Crystal, Case, Functional, Remark, Result
the (111) surface of monoclinic (P21/c) Hf0.5Zr0.5O2, "with water at a chemical potential of -1.0 eV from a free molecule's energy at 0 K, lowest termination found", r2SCAN+rVV10, this method missed its lab check, surface energy 1.10 J/m²
"SiOCH, modeled as methylated amorphous SiO2 with 2.8 Si-CH3 and 1.4 OH per nm²", "reaction O-H* + HfCp2Cl2 → O-Hf(C5H5)Cl2* + CpH (HfCp2Cl2 = dichlorobis(cyclopentadienyl)hafnium), 10 Pa gas pressure, 1.45 nm² cell", transition-state theory on rev-vdW-DF2//r2SCAN+rVV10, this method missed its lab check on sticking probabilities; a lower path may exist; one patch of a glass that a learned potential made; the slab may have a lower form; with estimated vibrations, "common logarithm of the forward reaction rate coefficient (per second, from the adsorbed state) at 250 °C 0.9"
rearranged m-HfO2(001) slab with HCl adsorbed on the bare surface at an areal density of 0.9 nm⁻², "reaction HCl(g) → HCl(surface, split or whole), periodic surface cell, 1.05 nm² in area", rev-vdW-DF2//r2SCAN+rVV10, not checked against measurements, "integral reaction energy at this coverage, averaged from zero coverage -2.63 eV"
PhSH adsorbed on bare Co(0001), "coverage 1.19 per nm², intact", r2SCAN+rVV10, "this method missed its lab check; at best metastable, as a reacted form is lower in r2SCAN+rVV10", binding energy to the surface (negative if bound) -2.21 eV